Computed values

r2SCAN run on Al7 Ca1 Cu2 La2 (R3̄m, No. 166) finished: formation energy = -0.44 eV per atom
r2SCAN run on Sc2Au2Al (P4/mbm) finished: formation energy = -0.76 eV per atom
r2SCAN+U run on La3VO5(OH)3 (P21/m) finished: formation energy = -2.83 eV per atom
r2SCAN run on Mg1 Ru4 Sn6 (I4̄2m, No. 121) finished: formation energy = -0.13 eV per atom
r2SCAN run on Ga8 Pd1 (I4/mmm, No. 139) finished: formation energy = 0.03 eV per atom
r2SCAN+U run on Br6 Na3 Pu1 (R3, No. 146) finished: formation energy = -1.87 eV per atom
r2SCAN run on As2 Ti1 W1 (Imm2, No. 44) finished: formation energy = -0.51 eV per atom
r2SCAN run on cubic perovskite CaNiH₃ finished: formation energy = -0.52 eV per atom